DFT results

a single Al adatom at a B step (with a triangular microfacet) of Au(111) / transition-state theory on r²SCAN+rVV10 (remark: this method missed its lab check on barriers; the adatom is metastable, as it's lower once it enters or rearranges the surface; a lower route may have been missed) / step-edge diffusion hop rate per path along the lower side of the step at 25 °C 2.7e+09 s⁻¹ / step-edge diffusion hop rate per path along the lower side of the step at 100 °C 1.1e+10 s⁻¹ / step-edge diffusion hop rate per path along the lower side of the step at 250 °C 5.9e+10 s⁻¹ / step-edge diffusion hop rate per path along the lower side of the step at 400 °C 1.5e+11 s⁻¹
amorphous oxide with a metal composition of In:Ga:Zn = 1:1:2, Zn atom (bonded to 4 O; 3.67 Å from the defect) at an O vacancy (charge +2; the missing O was bonded to 1 Ga and 3 Zn; nearest metals Zn at 1.7 Å, Zn at 2.4 Å, Ga at 2.4 Å, Zn at 3.0 Å and Ga at 3.3 Å) / r2SCAN meta-GGA (remark: such values missed their lab check; a learned potential made the glass; includes a lasting rearrangement of the glass) / QCC C_Q for Zn-67 -19.3 MHz / quadrupole asymmetry parameter η 0.42
product complex (PC) for the ligand exchange RuOF4(g) + Al(CH3)2Cl(g) → RuOClF3(g) + Al(CH3)2F(g), spin singlet / ωB97X-D3(BJ) / S − S(separated reactants) at 298 K and 1 bar -179.7 J/(mol K) / fluorine–aluminum interatomic distance for the additional bond joining the reactants 1.85 Å / F–Al Mayer BO (additional inter-reactant bond) 0.50 / oxygen–chlorine interatomic distance for the additional bond joining the reactants 3.03 Å / O–Cl Mayer BO (additional inter-reactant bond) 0.15 / total Hirshfeld charge of the reactant 1 fragment -0.05 e
ordered Hf0.5Zr0.5O2 (Pc, no. 7), Ta_{Hf}–V_{O}, ordered alloy, lowest-energy configuration for each charge state / HSE06 hybrid DFT (remark: the supercell may bias an open shell's anisotropy; not checked against measurements) / thermodynamic transition level ε(+1/0) relative to the valence band maximum at a hydrostatic volumetric strain of -1.5% 4.568 eV / thermodynamic transition level ε(+1/0) relative to the valence band maximum at a hydrostatic volumetric strain of +1.5% 4.515 eV / ε(+1/0) − E_VBM at -2% biaxial (001) strain 4.551 eV / ε(+1/0) − E_VBM at +2% biaxial (001) strain 4.538 eV / (+1/0) charge transition level above the VBM at -1% strain under uniaxial stress along [100] 4.512 eV / (+1/0) charge transition level above the VBM at +1% strain under uniaxial stress along [100] 4.563 eV